Compound  Space group  Method  V/N [Å^3/atom]
YAuSSe  Cmm2  BEEF-vdW  23.4